*NH2 + *O → *NH + *OH on the mixed Al/Sc-terminated Al3Sc(111) surface
functional: optB88-vdW//rev-vdW-DF2
remark: the same calculation in rev-vdW-DF2 missed its lab check
energy barrier measured from the isolated adsorbed reactants: 1.10 eV

initially clean amorphous InGaZnO4 after adsorption of 0.9 HBr/nm², 1.16 nm² cell
functional: r²SCAN+rVV10
remark: one patch of a glass that a learned potential made
Bader charge state (average net charge) of newly added Br attached to 2 Zn: -0.56 e
average Br–Zn bond length of added Br bonded to 2 Zn: 2.482 Å

t-KNbO3(001) (space group P4mm) between Ir-terminated IrAl(001) electrodes in short circuit, 17 cation planes thick, ending in KO, CsCl-type IrAl strained to fit the film, abrupt single-domain model
functional: PBEsol on r²SCAN+rVV10 geometries
remark: the same calculation in HSE06 missed its lab check; the electrode is strained by up to 6.1%; sensitive to the k-mesh; carriers spilled into the film in r2SCAN+rVV10, so barriers and fields reflect a pinned band edge, not the interface
Φn (P pointing away from the interface): 0.36 eV
electron SBH at the interface on the head side of the polarization vector: -0.33 eV
Schottky barrier for holes ΦBp (P away from the contact): 1.19 eV
hole barrier Φh at the interface with positive bound polarization charge: 1.87 eV

gaseous AlCl(NMe2), name: chloro(dimethylamido)aluminium
functional: binary-encounter-Bethe (BEB) theory on Hartree-Fock orbitals with an ωB97M-V threshold
remark: not checked against measurements
total ionisation cross section σ_ion for 50 eV electrons: 13.2 Å²
total ionisation cross section σ_ion for 70 eV electrons: 13.7 Å²
total ionisation cross section σ_ion for 100 eV electrons: 13.2 Å²
total ionisation cross section σ_ion for 200 eV electrons: 10.2 Å²
total ionisation cross section σ_ion for 500 eV electrons: 5.89 Å²
total ionisation cross section σ_ion for 1000 eV electrons: 3.54 Å²

anatase TiO2 with 1 Be for Ti and 1 O vacancy in 16 formula units, lowest arrangement found, stress-free, space group P1, the ideal anatase cell's axes a ≤ b
functional: GGA-PBEsol
remark: the same calculation in PBEsol on the r2SCAN+rVV10 structure missed its lab check
ε∞,aa: 6.35
high-frequency dielectric constant along b: 6.21
high-frequency relative permittivity parallel to the c axis: 5.81

the reaction SiCl* + H* → HCl* + Si* on Mo(111)
functional: rev-vdW-DF2
remark: this method missed its lab check; probably too high; only an estimate, as no saddle converged; a reactant or product has no intact minimum
energy barrier measured from the isolated adsorbed reactants: 1.31 eV

α-quartz silica, cadmium on the silicon site, charge -2, atom: Si with 4 O at 1.56 to 1.65 Å, 3.2 Å from the defect
functional: r²SCAN ΔSCF
remark: such values missed their lab check; the frozen core may make Si's shifts 10 to 20% too large
Si 2p XPS chemical shift relative to the defect-free host: -2.65 eV
initial-state Si 2p binding-energy shift with respect to the pristine crystal: -2.54 eV
final-state contribution to the Si 2p core-level shift relative to the perfect crystal: -0.11 eV

amorphous Si3N4 with 4.3×10¹⁴ cm⁻² NH2 and 4.3×10¹⁴ cm⁻² NH, reaction Ru(tmm)(CO)3 → Ru(tmm)(CO)2* + CO (Ru(tmm)(CO)3 = tricarbonyl(trimethylenemethane)ruthenium) at a full inhibitor layer of butanoic acid (bound by nPrCOOH + NH2* → C4H7O2* + NH3; 4.3 per nm²), less one molecule per cell,, 1.16 nm² cell
functional: HSE06-D3(BJ)//r²SCAN+rVV10
remark: not checked against measurements; its edge-sharing tetrahedra may be unusually reactive; one patch of a glass that a learned potential made; the slab has a lower form
ETS relative to the separated reactants: 1.67 eV
ETS − EIS, with the adsorbed state as initial state (IS): 2.28 eV
inhibitor-induced shift in transition-state energy (inhibited minus uninhibited surface, each at its best site): 0.83 eV
energy change of reaction from isolated reactants to adsorbed products: 0.88 eV
reaction energy including product desorption, relative to the separated reactants: 0.99 eV

an isolated pair of neutral C and Lu atoms, lowest electronic state found, positive if the Lu end is positive
functional: scalar-relativistic r²SCAN
μ at 0.2 Å separation: -0.10 D
μ at 0.25 Å separation: -0.05 D
μ at 0.3 Å separation: 0.59 D
μ at 0.35 Å separation: 0.60 D
μ at 0.4 Å separation: 0.41 D
μ at 0.45 Å separation: 0.22 D

the reactant complex of the gas-phase protolysis SiBr4 + N2H4 → SiBr3NHNH2 + HBr, singlet
functional: PW6B95-D3(BJ)//ωB97X-D3(BJ)
remark: not checked against measurements
enthalpy minus the summed enthalpies of the isolated reactants, all at 298 K: -28.5 kJ mol⁻¹

bare RuAl(110), surface Ru atom (bonded to 6 Al and 4 Ru, and to N of the adsorbate; 0.1 Å above the adsorbate-free surface's top heavy atom) beside intact adsorbed aniline, coverage 1.00 per nm²
functional: PBEsol ΔSCF on r²SCAN+rVV10 geometries
remark: its lab check passed, but had no case like this
Ru 3d5/2 binding energy shift relative to the substrate peak: 0.13 eV

polar o-phase (Pca21) HfO2 (100) film with 6 layers of metal ions and vacuum on both sides, polar axis c, with 2 NH3 taken up on each face per 25 Å² cell
functional: r²SCAN+rVV10
remark: not checked against measurements; it may have no barrier to the lower form; sensitive to the arrangement of H; only metastable
absolute vacuum-level difference between the two surfaces: 0.00 eV
IE shift vs. bare film (from bulk Ev, avg. of both faces): -3.31 eV

splitting of adsorbed Al(CH3CH(CH2)CH3)2F into surface-bound Al(CH3CH(CH2)CH3)2 and one fluorine adatom on the aluminum-terminated (110) face of Al3Ti
functional: optB88-vdW//rev-vdW-DF2
remark: the same calculation in rev-vdW-DF2 missed its lab check; only an estimate, as no saddle converged
activation barrier relative to the adsorbed reactant: 0.53 eV
transition-state energy referenced to the vapor-phase reactant: -1.10 eV

CaZn2Al2 [I4/mmm]
functional: r²SCAN + SOC
remark: not checked against measurements
ballistic-limit conductance per cross-sectional area, current crossing the (001) plane: 0.569 ×10¹⁵ S/m²
ballistic-limit conductance per cross-sectional area, current crossing the (100) plane: 0.633 ×10¹⁵ S/m²
ballistic-limit conductance per cross-sectional area, current crossing the (110) plane: 0.634 ×10¹⁵ S/m²
ballistic-limit conductance per cross-sectional area, current crossing the (101) plane: 0.657 ×10¹⁵ S/m²
ballistic-limit conductance per cross-sectional area, current crossing the (111) plane: 0.642 ×10¹⁵ S/m²
direction-averaged specific Sharvin conductance: 0.637 ×10¹⁵ S/m²

amorphous In-Ga-Zn-O (In:Ga:Zn = 3:1:1), In atom (neighbours O at 1.97, 2.04, 2.09 and 2.10 Å; nearest metal In at 3.06 Å; 2.56 Å from the defect) at an O vacancy (charge +1; the missing O was bonded to 4 In; nearest metals In at 2.1 Å, In at 2.2 Å, In at 2.6 Å, In at 2.6 Å and In at 3.7 Å)
functional: HSE06 on r²SCAN geometries
remark: a learned potential made the glass; it may ionize in a larger cell; this form is never the stable one in HSE06
s contribution to the local spin moment in the PAW sphere: 0.004 electrons
p-electron spin moment of the atom within its PAW sphere: 0.000 electrons
d component of the site-projected spin magnetisation (PAW sphere): 0.000 electrons

a stack of amorphous HfO2 on monolayer WS2, interface 1
functional: r²SCAN+rVV10
remark: one small model of the interface; the same calculation in HSE06 missed its lab check
valence band offset (VBM of monolayer WS2 less that of amorphous HfO2): 0.78 eV
conduction band offset (CBM of amorphous HfO2 less that of monolayer WS2): 1.93 eV

disilicon dinitride oxide [Cmc21, #36], phosphorus on the silicon site, charge -2, spin 1/2, about C1 symmetry, nucleus: Si with 1 O at 1.63 Å and 3 N at 1.72 to 1.76 Å, 3.13 Å from the atom with the most spin
functional: PBEsol on HSE06 geometries
remark: this charge is never the stable one
net spin within the atom's Voronoi cell: 0.007 electrons

transition state of the gas-phase reaction Ru(chd)(CO)2 + SiH3OH → RuH(OSiH3)(chd)(CO)2, singlet path; second reactant: a molecular model of a lone silanol, in its smallest model; surface modeled: silica; chd: 1,3-cyclohexadiene
functional: ωB97X-D3(BJ)
length of the H-O bond being cleaved: 1.50 Å
Mayer bond order of the breaking H–O bond: 0.21
Ru···H separation in the nascent bond: 1.60 Å
Mayer bond order of the developing ruthenium–hydrogen bond: 0.61
Ru···O separation in the nascent bond: 2.16 Å
Mayer bond order of the developing ruthenium–oxygen bond: 0.46

gaseous SiF3(StBu)⁻, doublet, in loosely held pieces, anion of: (tert-butanethiolato)trifluorosilane
functional: ωB97X-D3(BJ)
Hirshfeld charge q(Si): 0.38 e
Hirshfeld charge on each F atom: -0.24 e
Hirshfeld ρs(Si): 0.00
Hirshfeld spin population on each F atom: 0.00

amorphous Ta36Si54N10, melt-quenched
functional: GGA-PBEsol
remark: a learned potential made the glass
shortest N–N nearest-neighbor distance: 2.49 Å
closest N···Ta contact: 1.98 Å
closest N···Si contact: 1.75 Å
shortest Ta–Ta nearest-neighbor distance: 2.75 Å
closest Ta···Si contact: 2.44 Å
shortest Si–Si nearest-neighbor distance: 2.26 Å

nickel disilicide [Fm-3m, #225], freestanding 3.11-nm-thick (111)-oriented thin film, 30 atomic layers, both faces Si-terminated and cut 0.78 Å above the next Ni layer
functional: PBEsol on rescaled r²SCAN geometries
electronic density of states at the Fermi energy, N(EF): 0.289 states/(eV atom)

gas-phase reaction CH3C(CH3)2CH3 → CH3C(CH3)CH3 + CH3
functional: r²SCAN+rVV10//PBE0-D3(BJ)
molar reaction enthalpy at 298 K: 323.2 kJ mol⁻¹

ReF5⁻ formation by electron attachment to gas-phase ReF6 with loss of a neutral fluorine atom
functional: B2GP-PLYP-D3(BJ)//ωB97X-D3(BJ)
remark: not checked against measurements
thermochemical threshold at 0 K: 0.69 eV

the gas-phase reaction ZrCl4 + NH3 → ZrCl3(NH2) + HCl
functional: r²SCAN-D4//PBE0-D3(BJ)
remark: not checked against measurements; the saddle lies below the separated products; the barrier from the reactants' complex may be much higher
ΔH^‡ at 298 K for one step, referenced to isolated reactants: 66.2 kJ mol⁻¹